First-principles data

the NbOI₂ monolayer (NbOI₂ structure type) (at -1% biaxial strain, relaxed from a polar start) was studied in DFT (r2SCAN) (remark: not checked against measurements), where its VBM relative to the vacuum level above equals -5.532 eV and its conduction band edge with respect to the vacuum level above the slab equals -4.424 eV.

Within r2SCAN+rVV10 on rev-vdW-DF2 geometries, an ordered monolayer of the thiol C11H25NS (R-SH → RS* + H*, R = 11-aminoundecyl, H* on a surface anion) on clean GaN(10-10) surface (2.43 molecules per nm², 2 per cell) (remark: not checked against measurements) is found to have a monolayer formation energy per molecule from the uncoated substrate and the vapor (negative values favorable) of -3.80 eV.

An ordered monolayer of the phosphonic acid C18H39O3P (R-PO(OH)2 → RPO3* + H2, R = octadecyl) on bare NiAl(110) (3.46 molecules per nm², 2 per cell) was studied in rev-vdW-DF2 (remark: this kind of calculation missed its lab check; such tilts were far too large; the molecules pull a cation off the surface, and may etch it), where its average angle between the molecular tails and the surface normal equals 53.5 °.

gaseous Ti(MeCp)I3 (name: triiodo(methylcyclopentadienyl)titanium) was studied in G0W0@ωB97X-D3(BJ)//ωB97X-D3(BJ) (remark: not checked against measurements), where its ionisation energy of occupied level 1, counted from the highest, degenerate levels grouped equals 8.7 eV, its ionisation energy of occupied level 2, counted from the highest, degenerate levels grouped equals 8.8 eV, its ionisation energy of occupied level 3, counted from the highest, degenerate levels grouped equals 9.9 eV, its ionisation energy of occupied level 4, counted from the highest, degenerate levels grouped equals 10.0 eV, its ionisation energy of occupied level 5, counted from the highest, degenerate levels grouped equals 10.4 eV and its ionisation energy of occupied level 6, counted from the highest, degenerate levels grouped equals 10.5 eV.

Within G0W0@ωB97X-D3(BJ)//ωB97X-D3(BJ), gaseous SiO2 (name: silicon dioxide) is found to have an ionisation energy of occupied level 1, counted from the highest, degenerate levels grouped of 12.8 eV, an ionisation energy of occupied level 2, counted from the highest, degenerate levels grouped of 14.0 eV, an ionisation energy of occupied level 3, counted from the highest, degenerate levels grouped of 14.1 eV and an ionisation energy of occupied level 4, counted from the highest, degenerate levels grouped of 16.2 eV.

Within r2SCAN+rVV10, diffusive transport of oxygen in the bulk of ruthenium (remark: the same calculation in r2SCAN missed its lab check) is found to have a migration barrier of interstitial O of 1.13 eV.

Within HSE06 on r2SCAN geometries, an O atom (bonded to 1 In, 1 Ga and 1 Zn; 3.54 Å from the defect) at an O vacancy (charge +2; the missing O was bonded to 2 In, 1 Ga and 1 Zn; nearest metals In at 2.3 Å, In at 2.5 Å, Ga at 2.5 Å, Zn at 2.5 Å and In at 3.3 Å) in amorphous In-Ga-Zn oxide (In:Ga:Zn = 1:2:1) (remark: such values missed their lab check; a learned potential made the glass) is found to have a NQCC C_Q for ¹⁷O of 3.63 MHz.

Within optB88-vdW//rev-vdW-DF2, AlCl3 adsorbed on Al/Co-terminated CoAl(110) precovered with 3.3 PF3 per nm² (0.91 nm² cell) (remark: the same calculation in rev-vdW-DF2 missed its lab check on clean surfaces) is found to have a chemisorption or physisorption energy (negative if bound) of -1.92 eV.

Within ωB97M-V/SMD//B3LYP-D4, the aqueous oxidation of the Si-Si bond of SiF3-SiH2BH3⁻ (a cluster model of boron-doped silicon) by HO2⁻ (3 further explicit waters, etchant at 1 mol/L, multistep oxidation) (remark: this method missed its lab check; continuum solvation is poor at so high a charge) is found to have a relative electronic energy of the pre-reactive complex (separated reactants set to zero) of -25.2 kJ mol⁻¹, an electronic energy change on forming the intermediate adduct from the isolated reactants of -86.0 kJ mol⁻¹, a ΔE_TS2 vs. isolated reactants, Si-O formation + Si-Si scission + O-O scission + H transfer of -35.1 kJ mol⁻¹ and an electronic energy of the product complex relative to the isolated reactants of -649.8 kJ mol⁻¹.

Within ωB97M-V/C-PCM//B3LYP-D4, the S(O)₂(OH)(OOH) + GeH(OH)(GeH₃)₂ reaction yielding H₂SO₄ + GeH(OH)(GeH₃)(OGeH₃) in water (undissociated molecules at 1 mol/L in pure water, no explicit solvent) (remark: checked against only a few measurements) is found to have a Gibbs free energy of reaction at 25 °C of -383.4 kJ mol⁻¹.

One H2O molecule in GeSe₂ glass (at one cell's bottleneck, centred 1.84 Å from the nearest atom of the undisturbed glass, closest contact H to Se 2.30 Å) was studied in r2SCAN on r2SCAN+rVV10 geometries (remark: not checked against measurements; a learned potential made the glass; a lower path may be missing), where its bottleneck energy of the easiest permeation path through the glass, relative to the permeant in vacuum equals 0.19 eV and its diffusion barrier (highest point on the lowest-barrier path through the glass, relative to the lowest-energy site) equals 0.56 eV.

Within DFT (r2SCAN), an O atom (bonded to 2 In and 1 Zn; 3.02 Å from the defect) at an O vacancy holding one H (charge +1; as H on metal; the missing O was bonded to 3 In and 1 Zn; nearest metals In at 2.1 Å, In at 2.2 Å, In at 2.5 Å, Zn at 2.7 Å and In at 3.6 Å) in amorphous oxide of In and Zn in the atomic ratio 2:1 (remark: not checked against measurements; a learned potential made the glass; includes a lasting rearrangement of the glass; without the cell's charged background, about 0.2 eV higher per unit of positive charge; with the core hole its sign may differ) is found to have an initial-state ΔBE(O 1s) vs. the O mean in the defect-free film of -0.10 eV and an initial-state O 1s core-level binding energy shift relative to the same atom in the defect-free structure of -0.12 eV.